DFT results

Crystal, Space group, Theory, Formation enthalpy [eV/atom]
Zr6AuBi2, P-62m, r2SCAN-L, -0.37